HISS gives interstitial H in amorphous In-Zn oxide (In:Zn = 5:1) (mean over samples, Fermi level at the conduction band minimum, against ½H2) (remark: a learned potential made the glass; not checked against measurements) a formation energy of the energetically most favourable site, charge +1 of -1.36 eV and a minimum formation energy across sites in the -1 charge state, excluding non-hydride configurations at -1 of 0.54 eV.
r²SCAN on HSE06 geometries predicts that an Al atom occupying a La lattice site (Al_La) in hexagonal La2O3 (P-3m1) (charge +1, spin 1/2, about Cs symmetry, nucleus: La with 7 O at 2.32 to 2.67 Å, 2.67 Å from the atom with the most spin) has a ∫(ρ↑ − ρ↓) dV over the atom's Voronoi cell of 0.012 electrons.